First-principles data

When Sc3Ni2GaAl3 (space group P-6) is calculated with r2SCAN, the magnetization M is 0.00 μB/atom. When Pb$_2$BrF$_3$ (space group No. 157) is calculated with PBE, the magnetization M is 0.00 μB/atom. We ran r2SCAN on Ba2Fe2O5 (space group Cm) and found that its magnetization M is 0.00 μB/atom. We ran r2SCAN+rVV10 on Ni$_2$NbTe$_2$ (space group No. 62) and found that its magnetization M is 0.00 μB/atom. We ran r2SCAN on CsNaCuS$_3$ (space group No. 5) and found that its magnetization M is 0.00 μB/atom. We ran r2SCAN+rVV10 on AgGa$_2$S$_3$I (space group No. 8) and found that its magnetization M is 0.00 μB/atom. We ran r2SCAN on LiCuHgCl4 (space group I-4) and found that its magnetization M is 0.00 μB/atom. We ran PBE on tetragonal dimolybdenum boride (space group No. 140) and found that its magnetization M is 0.00 μB/atom. We ran r2SCAN on KVO$_2$ (space group No. 122) and found that its magnetization M is 0.50 μB/atom. We ran r2SCAN+U on RaCrO$_3$ (space group No. 194) and found that its magnetization M is 0.40 μB/atom. When BaMoO$_3$(SeO$_3$) (space group No. 14) is calculated with r2SCAN+rVV10, the magnetization M is 0.00 μB/atom. When TaVCo$_2$ (space group No. 225) is calculated with r2SCAN, the magnetization M is 0.99 μB/atom. When CsAgHg$_2$I$_6$ (space group No. 1) is calculated with r2SCAN+rVV10, the magnetization M is 0.00 μB/atom. When MnSeO$_4$ (manganese selenate) (space group No. 63) is calculated with r2SCAN, the magnetization M is 0.00 μB/atom. When Ag(NO2)2 (space group C2/m) is calculated with r2SCAN, the magnetization M is 0.00 μB/atom. When Cu$_2$AlBS$_4$ (space group No. 31) is calculated with PBE, the magnetization M is 0.00 μB/atom.